Calculated properties

chalcopyrite-type BeSiP2, negative charge carriers (e⁻)
functional: r2SCAN+SOC
largest ratio of power factor to scattering time at 300 K: 12 ×10¹⁰ W/(m K² s)
largest ratio of power factor to scattering time at 600 K: 31 ×10¹⁰ W/(m K² s)
largest ratio of power factor to scattering time at 900 K: 62 ×10¹⁰ W/(m K² s)

InSnSe3 in P-1, electrons
functional: HSE06+SOC
largest ratio of power factor to scattering time at 300 K: 0.031 ×10¹⁰ W/(m K² s)
largest ratio of power factor to scattering time at 600 K: 0.17 ×10¹⁰ W/(m K² s)
largest ratio of power factor to scattering time at 900 K: 0.33 ×10¹⁰ W/(m K² s)

HfZr2Pd4Sb4 in I-42m, negative charge carriers (e⁻)
functional: HSE06+SOC
maximum power factor per unit relaxation time (PF/τ) for Seebeck magnitudes ≥ 100 μV/K at 300 K: 8.4 ×10¹⁰ W/(m K² s)

BaSr2(PO4)2 in R-3m, free holes
functional: r2SCAN+SOC
largest ratio of power factor to scattering time at 300 K: 21 ×10¹⁰ W/(m K² s)
largest ratio of power factor to scattering time at 600 K: 25 ×10¹⁰ W/(m K² s)
largest ratio of power factor to scattering time at 900 K: 24 ×10¹⁰ W/(m K² s)

AgGaSeS in Cc, holes
functional: HSE06+SOC
maximum power factor per unit relaxation time (PF/τ) for Seebeck magnitudes ≥ 100 μV/K at 300 K: 7.4 ×10¹⁰ W/(m K² s)

BiCdS2Br in C2/m, free holes
functional: r2SCAN+SOC
largest ratio of power factor to scattering time at 300 K: 18 ×10¹⁰ W/(m K² s)
largest ratio of power factor to scattering time at 600 K: 37 ×10¹⁰ W/(m K² s)
largest ratio of power factor to scattering time at 900 K: 50 ×10¹⁰ W/(m K² s)

La(SeO3)F in P21/m, electrons
functional: r2SCAN+SOC
largest ratio of power factor to scattering time at 300 K: 12 ×10¹⁰ W/(m K² s)
largest ratio of power factor to scattering time at 600 K: 23 ×10¹⁰ W/(m K² s)
largest ratio of power factor to scattering time at 900 K: 28 ×10¹⁰ W/(m K² s)

Zn2Ti3O8 in C2/m, free holes
functional: r2SCAN+SOC
largest ratio of power factor to scattering time at 300 K: 20 ×10¹⁰ W/(m K² s)
largest ratio of power factor to scattering time at 600 K: 31 ×10¹⁰ W/(m K² s)
largest ratio of power factor to scattering time at 900 K: 34 ×10¹⁰ W/(m K² s)

BiInO3 in Pna21, holes
functional: HSE06+SOC
largest ratio of power factor to scattering time at 300 K: 25 ×10¹⁰ W/(m K² s)
largest ratio of power factor to scattering time at 600 K: 32 ×10¹⁰ W/(m K² s)
largest ratio of power factor to scattering time at 900 K: 31 ×10¹⁰ W/(m K² s)

Ga4As3N in P-43m, electrons
functional: r2SCAN+SOC
remark: The undoped crystal's own electrons and holes change the coefficient by 10 μV/K or more up to 10²⁰ per cm³ at 300 K, up to 10²⁰ at 600 K and up to 10²⁰ at 900 K, and the second set's often at heavier doping and lower temperature too. Those values, of which some even have their sign reversed, hang on the overlap, and on giving electrons and holes the same relaxation time. r2SCAN can close a real gap. HSE06 gives these bands no gap
largest ratio of power factor to scattering time at 300 K: 1.2 ×10¹⁰ W/(m K² s)
largest ratio of power factor to scattering time at 600 K: 4.7 ×10¹⁰ W/(m K² s)
largest ratio of power factor to scattering time at 900 K: 10 ×10¹⁰ W/(m K² s)

SbN2F5 in Immm, free holes
functional: r2SCAN+SOC
remark: The holes are so heavy that they may hop rather than move in bands, which the calculation assumes
largest ratio of power factor to scattering time at 300 K: 14 ×10¹⁰ W/(m K² s)
largest ratio of power factor to scattering time at 600 K: 12 ×10¹⁰ W/(m K² s)
largest ratio of power factor to scattering time at 900 K: 9.2 ×10¹⁰ W/(m K² s)

silver indium telluride in P-4m2, free holes
functional: r2SCAN+SOC
remark: The undoped crystal's own electrons and holes change the coefficient by 10 μV/K or more up to 10¹⁸ per cm³ at 300 K, up to 10¹⁹ at 600 K and up to 10²⁰ at 900 K, and the second set's often at heavier doping and lower temperature too. Those values, of which some even have their sign reversed, hang on the gap, and on giving electrons and holes the same relaxation time. r2SCAN usually makes a gap too narrow. HSE06 gives these bands a gap of 0.45 eV
largest ratio of power factor to scattering time at 300 K: 5.1 ×10¹⁰ W/(m K² s)
largest ratio of power factor to scattering time at 600 K: 21 ×10¹⁰ W/(m K² s)
largest ratio of power factor to scattering time at 900 K: 44 ×10¹⁰ W/(m K² s)

Ba4In6O13 in Iba2, negative charge carriers (e⁻)
functional: r2SCAN+SOC
remark: The undoped crystal's own electrons and holes change the coefficient by 10 μV/K or more up to 10¹⁸ per cm³ at 900 K, and the second set's often at heavier doping and lower temperature too. Those values hang on the gap, and on giving electrons and holes the same relaxation time. r2SCAN usually makes a gap too narrow. HSE06 gives these bands a gap of 1.65 eV
largest ratio of power factor to scattering time at 300 K: 2.1 ×10¹⁰ W/(m K² s)
largest ratio of power factor to scattering time at 600 K: 5.8 ×10¹⁰ W/(m K² s)
largest ratio of power factor to scattering time at 900 K: 10 ×10¹⁰ W/(m K² s)

Sr3BiAs in Pmmn, holes
functional: HSE06+SOC
largest ratio of power factor to scattering time at 300 K: 4.4 ×10¹⁰ W/(m K² s)
largest ratio of power factor to scattering time at 600 K: 8.9 ×10¹⁰ W/(m K² s)
largest ratio of power factor to scattering time at 900 K: 15 ×10¹⁰ W/(m K² s)

half-Heusler lithium zinc arsenide in F-43m, free holes
functional: r2SCAN+SOC
maximum power factor per unit relaxation time (PF/τ) for Seebeck magnitudes ≥ 100 μV/K at 300 K: 7.3 ×10¹⁰ W/(m K² s)
maximum power factor per unit relaxation time (PF/τ) for Seebeck magnitudes ≥ 100 μV/K at 600 K: 30 ×10¹⁰ W/(m K² s)

Sr3GeO in Imma, free holes
functional: r2SCAN+SOC
remark: The undoped crystal's own electrons and holes change the coefficient by 10 μV/K or more up to 10¹⁸ per cm³ at 600 K and up to 10¹⁹ at 900 K, and the second set's often at heavier doping and lower temperature too. Those values hang on the gap, and on giving electrons and holes the same relaxation time. r2SCAN usually makes a gap too narrow. HSE06 gives these bands a gap of 0.56 eV
maximum power factor per unit relaxation time (PF/τ) for Seebeck magnitudes ≥ 100 μV/K at 300 K: 4.4 ×10¹⁰ W/(m K² s)

lithium antimonate in Pnna, negative charge carriers (e⁻)
functional: HSE06+SOC
largest ratio of power factor to scattering time at 300 K: 2.7 ×10¹⁰ W/(m K² s)
largest ratio of power factor to scattering time at 600 K: 7.5 ×10¹⁰ W/(m K² s)
largest ratio of power factor to scattering time at 900 K: 14 ×10¹⁰ W/(m K² s)

cadmium hexacyanoosmate(II) in P-31m, free holes
functional: r2SCAN+SOC
largest ratio of power factor to scattering time at 300 K: 4.2 ×10¹⁰ W/(m K² s)
largest ratio of power factor to scattering time at 600 K: 9.4 ×10¹⁰ W/(m K² s)
largest ratio of power factor to scattering time at 900 K: 11 ×10¹⁰ W/(m K² s)

ThAl4C4 in I4/m, holes
functional: HSE06+SOC
maximum power factor per unit relaxation time (PF/τ) for Seebeck magnitudes ≥ 100 μV/K at 300 K: 9.8 ×10¹⁰ W/(m K² s)

iron trialuminide in P42/mnm, free holes
functional: r2SCAN+SOC
remark: The undoped crystal's own electrons and holes change the coefficient by 10 μV/K or more up to 10¹⁸ per cm³ at 300 K, up to 10¹⁹ at 600 K and up to 10²⁰ at 900 K, and the second set's often at heavier doping and lower temperature too. Those values hang on the gap, and on giving electrons and holes the same relaxation time. HSE06 gives these bands a gap of 0.65 eV
largest ratio of power factor to scattering time at 300 K: 6.8 ×10¹⁰ W/(m K² s)
largest ratio of power factor to scattering time at 600 K: 15 ×10¹⁰ W/(m K² s)
largest ratio of power factor to scattering time at 900 K: 21 ×10¹⁰ W/(m K² s)

ZnBeS2 in Pmc21, negative charge carriers (e⁻)
functional: HSE06+SOC
maximum power factor per unit relaxation time (PF/τ) for Seebeck magnitudes ≥ 100 μV/K at 300 K: 13 ×10¹⁰ W/(m K² s)
maximum power factor per unit relaxation time (PF/τ) for Seebeck magnitudes ≥ 100 μV/K at 600 K: 48 ×10¹⁰ W/(m K² s)

AgSbTe2 in R-3m, holes
functional: HSE06+SOC
largest ratio of power factor to scattering time at 300 K: 29 ×10¹⁰ W/(m K² s)
largest ratio of power factor to scattering time at 600 K: 70 ×10¹⁰ W/(m K² s)
largest ratio of power factor to scattering time at 900 K: 92 ×10¹⁰ W/(m K² s)

B2 LiAg, negative charge carriers (e⁻)
functional: r2SCAN+SOC
remark: The undoped crystal's own electrons and holes change the coefficient by 10 μV/K or more up to 10²¹ per cm³ at 300 K, up to 10²¹ at 600 K and up to 10²¹ at 900 K, and the second set's often at heavier doping and lower temperature too. Those values hang on the overlap, and on giving electrons and holes the same relaxation time. r2SCAN can close a real gap. HSE06 gives these bands no gap
largest ratio of power factor to scattering time at 300 K: 1.4 ×10¹⁰ W/(m K² s)
largest ratio of power factor to scattering time at 600 K: 4.8 ×10¹⁰ W/(m K² s)
largest ratio of power factor to scattering time at 900 K: 9.9 ×10¹⁰ W/(m K² s)

PdP2O6 in C2/c, holes
functional: r2SCAN+SOC
remark: The holes are so heavy that they may hop rather than move in bands, which the calculation assumes
largest ratio of power factor to scattering time at 300 K: 11 ×10¹⁰ W/(m K² s)
largest ratio of power factor to scattering time at 600 K: 7.7 ×10¹⁰ W/(m K² s)
largest ratio of power factor to scattering time at 900 K: 5.7 ×10¹⁰ W/(m K² s)